Simulation summary

Ge6SnSi3C6 (Pm), +2% equibiaxial strain in (001)
functional: DFT-HSE06
theoretical band gap: 0.78 eV